Computed values

Q: What does r2SCAN give for AuSc3O6 (Pbca)?
A: The crystallographic density D_x is 5.73 g/cm^3, the E_compound − E_competing phases is 100 meV/atom and the E_coh is 6.09 eV atom⁻¹.

Q: What does r2SCAN give for skutterudite CeRu₄As₁₂?
A: The crystallographic density D_x is 7.73 g/cm^3, the E_compound − E_competing phases is -23 meV/atom, the E_coh is 4.29 eV atom⁻¹ and the D(E_F) is 0.05 per eV per atom.

Task: estimate the r2SCAN result for Mg1 Na1 O4 V1 (Cmcm, #63).
Answer: crystallographic density D_x 3.25 g/cm^3, E_compound − E_competing phases 6 meV/atom and E_coh 5.35 eV atom⁻¹

Task: estimate the r2SCAN+U+rVV10 result for Cs6Na2MnW6O24·12H2O (R-3m).
Answer: crystallographic density D_x 4.44 g/cm^3 and E_compound − E_competing phases 7 meV/atom

Task: estimate the r2SCAN result for Ni2 Sc3 Zn3 (P6̄2m, #189).
Answer: crystallographic density D_x 5.65 g/cm^3, E_compound − E_competing phases 45 meV/atom, E_coh 3.64 eV atom⁻¹ and D(E_F) 0.64 per eV per atom

Q: What does r2SCAN give for Ir6 Ti5 V1 (Immm, #71)?
A: The crystallographic density D_x is 13.56 g/cm^3, the E_compound − E_competing phases is -18 meV/atom, the E_coh is 6.82 eV atom⁻¹ and the D(E_F) is 0.42 per eV per atom.

Task: estimate the r2SCAN+U result for Mo1 O4 W1 (Cmmm, #65).
Answer: crystallographic density D_x 8.08 g/cm^3 and E_compound − E_competing phases -52 meV/atom

Q: What does r2SCAN give for HfZrN (P3m1)?
A: The crystallographic density D_x is 9.85 g/cm^3, the E_compound − E_competing phases is 20 meV/atom, the E_coh is 6.96 eV atom⁻¹ and the D(E_F) is 0.82 per eV per atom.

Q: What does r2SCAN give for H7 Sr4 (Pm, #6)?
A: The crystallographic density D_x is 3.25 g/cm^3, the E_compound − E_competing phases is 25 meV/atom and the E_coh is 2.75 eV atom⁻¹.

Q: What does r2SCAN give for Co5 O8 (F4̄3m, #216)?
A: The crystallographic density D_x is 5.58 g/cm^3, the E_compound − E_competing phases is 59 meV/atom, the E_coh is 4.78 eV atom⁻¹ and the D(E_F) is 0.75 per eV per atom.

Q: What does r2SCAN give for Ga1 N2 Ti4 (Cmcm, #63)?
A: The crystallographic density D_x is 5.56 g/cm^3, the E_compound − E_competing phases is 31 meV/atom, the E_coh is 5.83 eV atom⁻¹ and the D(E_F) is 0.43 per eV per atom.

Task: estimate the r2SCAN result for Ca1 Cu1 Fe1 La1 O6 (Pc, #7).
Answer: crystallographic density D_x 5.91 g/cm^3, E_compound − E_competing phases 7 meV/atom, E_coh 5.43 eV atom⁻¹ and D(E_F) 0.15 per eV per atom